Computed values

[harmonic transition-state theory on optB88-vdW//rev-vdW-DF2] reaction Al(CH3)2Cl* → Al(CH3)Cl* + CH3* on Al/Ni-terminated NiAl(110) precovered with 2.4 dmap per nm², 1.64 nm² cell, dmap: 1-dimethylamino-2-propoxide (remark: the same calculation in rev-vdW-DF2 missed its lab check on clean surfaces' barriers; the layer has a lower arrangement that the search missed; the barrier may be too high, as the path starts above the reactants' lowest state; the layer rearranges into a higher form than its reference, and a lower one may exist; any barrier to entering the layer is left out; may be too fast, as any rise to the separated fragments isn't counted): common logarithm of the reaction probability per surface collision from the gas phase at 300 °C, layer blocking not included = -3.2
[transition-state theory on HSE06-D3(BJ)//r²SCAN+rVV10] hydroxylated bixbyite In2O3(111) surface with a bridging OH density of 3.4 nm⁻², reaction O-Ga(NMe2)2* + H2O → O-Ga(NMe2)(OH)* + HNMe2 (co-reactant's ligand exchange; following O-H* + Ga(NMe2)3 → O-Ga(NMe2)2* + HNMe2; the grafted Ga is bonded to two O of the surface), 1.78 nm² cell (remark: r2SCAN+rVV10 missed its lab check on barriers; a higher saddle may lie on the way; the barrier may be largely the molecule's release from another site): log rate (base 10, s⁻¹ per free site) with the gas at 1 Torr as the initial state, at 300 °C = -1.0, log rate (base 10, s⁻¹ per free site) with the gas at 1 Torr as the initial state, at 400 °C = -0.5, log10[k(100 °C)/s⁻¹], starting from the adsorbed state = -7.0, log10[k(200 °C)/s⁻¹], starting from the adsorbed state = -2.7, log10[k(300 °C)/s⁻¹], starting from the adsorbed state = 0.1, log10[k(400 °C)/s⁻¹], starting from the adsorbed state = 2.1
[transition-state theory on HSE06-D3(BJ)//r²SCAN+rVV10 with a ωB97M-V cluster correction] Si(110) surface with each topmost Si atom bonded to one H atom, etch step F2(g) → F (on the site's neighbour Si) + F (on the site's own Si), with the surface's Si-Si parted (the first reaction of F2 near the Si-Si back bond of (*Si)(*SiH)SiF2; once the site has reacted with 1 HF), 1.25 nm² cell (remark: r2SCAN+rVV10 missed its lab check on barriers; another bond may react more easily; its electronic state is in doubt; the saddle may be that of another motion): log10 of the rate of passage through the TS in s⁻¹ per free site from the gas-phase reactant at 1 Torr and 25 °C = 4.3, log10 of the rate of passage through the TS in s⁻¹ per free site from the gas-phase reactant at 1 Torr and 250 °C = 4.2, log10 of the rate of passage through the TS in s⁻¹ per free site from the gas-phase reactant at 1 Torr and 600 °C = 4.2
[r²SCAN+rVV10//rev-vdW-DF2] HCHO/Rh(100) adsorption system (remark: the same calculation in rev-vdW-DF2 missed its lab check): binding energy to the surface (negative if bound) = -1.85 eV, ΔE_form with CH4, H2O and H2 gases as the energy reference = 0.76 eV
[ωB97X-D3(BJ)] gas-phase oxidative addition WCp2 + HF → WHCp2F: Hirshfeld charge of W in the first reactant = 0.20 e, d(F–H) of the reacting bond in the second reactant = 0.93 Å, second-reactant Mayer bond order for the F–H bond that undergoes reaction = 0.97, net atomic charge of F in the second reactant from Hirshfeld analysis = -0.22 e
[DD-r²SCAN] MgO, nearest-neighbor Sc_Mg–N_O pair, in its lowest form at each charge (remark: the pair may not be bound; the supercell may bias an open shell's anisotropy; not checked against measurements): (dE_f/dε_∥)_min over orientations, (001) biaxial strain, tension positive, q = +2, EF = E_VBM = -180 meV/%, maximum dE_f/dε over defect orientations for biaxial tensile strain in the (001) plane, q = +2, EF at the VBM = -171 meV/%, rate of change of the formation energy with uniaxial-stress tensile strain along [110], q = +2, Fermi energy at the valence band edge, lowest value over orientations = -84 meV/%, formation energy change per unit tensile strain under [110] uniaxial stress, highest value over orientations, q = +2, EF at the valence band maximum = -80 meV/%
[PBE0-D3(BJ)//ωB97X-D3(BJ)] an intermediate of the gas-phase ligand exchange YCl3 + AlH(CH3)2 → YHCl2 + Al(CH3)2Cl, singlet, with both the old and the new bonds (remark: not checked against measurements): enthalpy relative to the separated reactants at 298 K = -157.4 kJ mol⁻¹
[transition-state theory on r²SCAN+rVV10 with RPBE's prefactor] Au/Co(0001) (single adatom, 1.5% biaxial compression) (remark: not checked against measurements): rate constant k_hop(25 °C) per path, easiest direction = 4e+10 s⁻¹
[LAK on r²SCAN geometries] a-InGaZnO4 (cooling rate 3 K/ps), O atom (bonded to 3 In and 1 Ga; to 2 In and 1 Ga without the defect; 2.48 Å from the defect) at an O vacancy with one H 2.2 Å away (charge -1; as H on metal; the missing O was bonded to 2 Ga and 1 Zn; the metals nearest to the vacant site are Ga at 1.6 Å, Ga at 1.6 Å, Zn at 2.1 Å, Ga at 3.2 Å and Zn at 3.4 Å) (remark: such values missed their lab check; a learned potential made the glass; metals trap two of the electrons, and in HSE06 such forms are almost never as stable as charge +1): C_Q(¹⁷O) = 3.76 MHz
[DFT-HSE06] monoclinic O2Zr, nearest-neighbor Y_Zr–Sc_Zr pair, charge -1, spin 1/2, about C1 symmetry, nucleus: Zr with 7 O at 2.06 to 2.19 Å, 2.18 Å from the atom with the most spin (remark: this charge is never the stable one; the isotropic part lacks core polarization): ⁹¹Zr dipolar hyperfine term T (A∥ = a_iso + 2T) = 0.65 MHz
[RPBE on r²SCAN geometries] NTa [P-6m2], Fe impurity, rich limits set by the pure elements or spontaneous vacancies, ignoring other compounds (remark: not checked against measurements; this route is in doubt): activation energy for interstitial diffusion at equilibrium under Ta-rich conditions, referenced to the most stable site = 7.85 eV, activation energy for interstitial diffusion at equilibrium under N-rich conditions, referenced to the most stable site = 9.74 eV
[HISS] HfZrO4 [Pc], Sc on Hf's site next to a vacancy of O, on the O site with 2 Hf + 1 Zr neighbours at a mean 2.11 Å, net spin 1 μB at charge 0 and 0 μB at charge -1, in a metastable form at charge -1 (remark: the host also self-traps holes; such values missed their lab check): spectral width of the emission at T = 0 K (h⁺ capture, initial q = -1) = 0.51 eV
[harmonic transition-state theory on rev-vdW-DF2] the reaction N2H4* → 2 NH2* on Ru(10-15) precovered with 1.8 acac per nm², 1.69 nm² cell, acac: acetylacetonate (remark: this method missed its lab check on clean surfaces' barriers): log10(kf/s⁻¹) at 200 °C = 9.6, log10(kf/s⁻¹) at 300 °C = 10.3, log10(kf/s⁻¹) at 400 °C = 10.8, base-10 logarithm of the per-site reverse rate constant in s⁻¹ at 300 °C and unit coverages = -9.4
[DFT-r2SCAN] zinc-blende ZnS [F-43m], Na on Zn's site next to a vacancy of S, charge -1 (remark: such values missed their lab check, which had only other elements): initial-state contribution to the Zn 2p XPS binding-energy shift from the pristine crystal, averaged over 3 atoms 2.4 Å from the defect centre = -0.09 eV, initial-state contribution to the S 2p XPS binding-energy shift from the pristine crystal, averaged over 3 atoms 3.2 Å from the defect centre = -1.07 eV, initial-state contribution to the S 2p XPS binding-energy shift from the pristine crystal, averaged over 6 atoms 3.8 Å from the defect centre = -0.32 eV, initial-state contribution to the Zn 2p XPS binding-energy shift from the pristine crystal, averaged over 2 atoms 4.0 Å from the defect centre = -0.47 eV, initial-state contribution to the S 2p XPS binding-energy shift from the pristine crystal, averaged over 3 atoms 4.6 Å from the defect centre = -0.28 eV, initial-state contribution to the Zn 2p XPS binding-energy shift from the pristine crystal, averaged over 3 atoms 5.0 Å from the defect centre = -0.47 eV
[optB88-vdW//rev-vdW-DF2] reaction AlH2(acac)* → AlH(acac)* + H* on Mo(110), acac: acetylacetonate (remark: this method puts whole depositions too far uphill): reaction energy E_rxn, non-interacting separate adsorbates = -0.25 eV
[TASK on r²SCAN geometries] indium-doped Si3Ge (P-4m2) containing 3.8×10²⁰ cm⁻³ of substitutional In_Ge (3.12% of that sublattice), ordered alloy, periodic array of neutral dopants, at the undoped r2SCAN lattice, no spin-orbit coupling (remark: the same calculation in HSE06 missed its lab check): hole optical effective mass = 0.318 m_0, unscreened plasma frequency = 1.28 eV
[r²SCAN+rVV10] S-adsorbed W(110) (θ = 1.2 S/nm², initially adsorbate-free surface), 0.85 nm² cell (remark: this method missed its lab check on level shifts): WF = 4.92 eV, ΔΦ relative to the unmodified surface = -0.01 eV
[harmonic transition-state theory on optB88-vdW//rev-vdW-DF2] dissociation of adsorbed HF into F and H on the mixed Al/Ir-terminated (110) surface of IrAl at a precoverage of 11.7 F per nm², 1.02 nm² cell (remark: the same calculation in rev-vdW-DF2 missed its lab check on clean surfaces' barriers; the layer has a lower arrangement that the search missed; the surface itself rearranges; counts from the reactant's rearranged layer; the top may be too high, as its layer is in a higher form than the reactant's; may include a further rebuilding of the surface; any barrier to entering the layer is left out): common logarithm of the reaction probability per surface collision from the gas phase at 300 °C, layer blocking not included = -2.9
[HSE06 on r²SCAN+rVV10 geometries] antipolar orthorhombic Pbca Hf0.5Zr0.5O2 with a zinc cation fraction of 3.12% and a compensating oxygen-vacancy concentration of 1.56% of O sites, clamped to the polar phase's (001) plane at -2% biaxial strain, in its own lowest orientation, one quasi-random Zr16Hf15ZnO63 cell (remark: not checked against measurements): highest occupied level relative to that of the polar Pca2_1 film, aligned at the anions = -0.11 eV, ΔE_CBM vs polar Pca21 film (anion alignment) = 0.01 eV
[r²SCAN molecular dynamics] rearranged form of bare β-Si3N4(0001), one impact of a neutral 25 eV Ar atom, incident along the normal, aimed at a point 0.1 Å from the highest atom, which is N, on a line that passes 0.10 Å from N at the top and 1.47 Å from Si 0.6 Å below the top, slab at 0 K, depths below the host's highest atom, negative above it (remark: one trajectory, not a mean): slab kinetic energy at 57.2 fs = 7.29 eV, slab kinetic energy at 97.9 fs = 5.91 eV, slab kinetic energy at 165 fs = 5.29 eV, slab kinetic energy at 215.3 fs = 3.55 eV, slab kinetic energy at 265.8 fs = 4.00 eV, slab kinetic energy at 317.6 fs = 3.18 eV
[DFT-r2SCAN] amorphous In-Ga-Zn oxide (In:Ga:Zn = 3:2:1), In atom (neighbours O at 2.13, 2.15, 2.16, 2.20 and 2.22 Å; H at 1.88 Å; nearest metal Ga at 3.08 Å; 1.88 Å from the defect) at an O vacancy holding two H (charge +2; as one H on metal and a hydroxyl; the missing O was bonded to 2 In and 1 Ga; nearest metals In at 2.0 Å, In at 2.1 Å, Ga at 2.8 Å, Ga at 3.0 Å and Ga at 3.4 Å) (remark: not checked against measurements; a learned potential made the glass; without the cell's charged background, about 0.2 eV higher per unit of positive charge; with the core hole its sign may differ): In 1s binding energy shift in the initial-state approximation, relative to the In mean in the pristine film = -0.01 eV, ΔEB(In 1s, initial state) with respect to the same site in the defect-free cell = 0.27 eV
[DFT-HSE06] diamond-cubic Ge [Fd-3m], vanadium (V, which isn't a vacancy) on Ge's site, at the measured lattice, charge -1, spin 1, about Td symmetry, nucleus: V with 4 Ge at 2.46 to 2.47 Å, part of the defect and with the most spin (remark: not checked against measurements): ⁵¹V nuclear quadrupole coupling constant (NQCC) = 0.00 MHz
[LAK on r²SCAN geometries] amorphous In-Ga-Zn oxide (In:Ga:Zn = 10:1:1), O atom (bonded to 4 In; 3.47 Å from the defect) at interstitial H (charge -1; as H on metal; nearest metals In at 1.7 Å, Zn at 2.2 Å, Ga at 3.0 Å, In at 3.1 Å and In at 3.5 Å) (remark: such values missed their lab check; a learned potential made the glass; usually not the lowest form at this charge; includes a lasting rearrangement of the glass): C_Q(¹⁷O) = 2.16 MHz
[ωB97M-V//r²SCAN+rVV10] fluorinated rutile SnO2(110), with 9.3 F per nm², reaction Sn* + 4 F* + 4 SiI4(g) → Sn vacancy + SnI4(g) + 4 SiFI3(g) at a top Sn atom (originally bonded to 5 O and 1 F), 1.29 nm² cell (remark: r2SCAN+rVV10 missed its lab check on which materials etch; sensitive to the slab's thickness): total reaction energy per atom removed = 1.09 eV